NiCu2Al in R-3m, No. 166 was studied in WC, where its density of electronic states g(E) within roughly 0.2 eV on either side of the Fermi level equals 0.631 states/eV per atom and its mean magnitude of the group velocity on the Fermi surface equals 4.211 10⁵ m/s.
Cr3GaB4 in Pmmm was studied in DFT (LDA), where its density of electronic states g(E) within roughly 0.2 eV on either side of the Fermi level equals 0.554 states/eV per atom.
BaGd in Pm-3m, No. 221 (+1% biaxial strain in the (001) plane) was studied in DFT-r2SCAN (remark: doubtful), where its density of electronic states g(E) within roughly 0.2 eV on either side of the Fermi level equals 1.113 states/eV per atom and its spin polarization near E_F equals 10.48 %.
CuAl in Pm-3m was studied in DFT-PBEsol, where its density of electronic states g(E) within roughly 0.2 eV on either side of the Fermi level equals 0.321 states/eV per atom and its mean magnitude of the group velocity on the Fermi surface equals 8.944 10⁵ m/s.
Within r²SCAN+rVV10, BiTaS2Se2 in P3m1 (at 4.5 GPa) is found to have a density of electronic states g(E) within roughly 0.2 eV on either side of the Fermi level of 0.643 states/eV per atom.
Within DFT-r2SCAN, ZrVCN in P4/mmm, No. 123 (on the lattice of ZrNbCN) is found to have a density of electronic states g(E) within roughly 0.2 eV on either side of the Fermi level of 0.443 states/eV per atom, a mean magnitude of the group velocity on the Fermi surface of 4.479 10⁵ m/s and a spin polarization near E_F of 50.62 %.
Within DFT-PBEsol, LaMnFeGe2 in I-4m2, No. 119 (+4.5% uniaxial strain along [110], other dimensions held) is found to have a density of electronic states g(E) within roughly 0.2 eV on either side of the Fermi level of 1.162 states/eV per atom, a spin polarization near E_F of -18.89 % and a largest on-site spin moment of 2.813 μB.
Within revPBE, LiCaIn2 in F-43m, No. 216 is found to have a density of electronic states g(E) within roughly 0.2 eV on either side of the Fermi level of 0.571 states/eV per atom and a mean magnitude of the group velocity on the Fermi surface of 6.149 10⁵ m/s.